Computed values

At the r²SCAN+rVV10 level, the (0001) surface of Al3O4F (P-1) shows an ionisation energy I at the semilocal level of 9.17 eV and a depth of the conduction band minimum below the vacuum level in semilocal DFT of 1.95 eV.
At the r2SCAN meta-GGA level, the (11-20) surface of delafossite CuCoO2 (R-3m) (against: water) shows an ionisation energy I at the semilocal level of 5.06 eV and a depth of the conduction band minimum below the vacuum level in semilocal DFT of 4.01 eV.
At the r²SCAN+rVV10 level, the (100) face of sodium thallium bromide Na₃TlBr₄ (Pm-3m, No. 221) shows an ionisation energy I at the semilocal level of 4.04 eV and a depth of the conduction band minimum below the vacuum level in semilocal DFT of 1.93 eV.
At the r2SCAN meta-GGA level, the (110) face of chalcopyrite silver aluminum telluride shows an ionisation energy I at the semilocal level of 5.35 eV and a depth of the conduction band minimum below the vacuum level in semilocal DFT of 3.53 eV.
At the r2SCAN meta-GGA level, the (001) face of K2NiF4-type strontium orthotitanate shows an ionisation energy I at the semilocal level of 4.08 eV and a depth of the conduction band minimum below the vacuum level in semilocal DFT of 1.65 eV.